{"formula": "Na3SbTe4", "sg": "P-43m", "xc": "PBE", "volume [Å³/atom]": 57}
{"formula": "Fe2NiGa", "sg": "P4/nmm, no. 129", "xc": "PBE", "density [g/cm³]": 8.36, "energy above competing phases [meV/atom]": -2, "cohesive energy [eV/atom]": 4.50, "states at Fermi level [per eV per atom]": 0.49}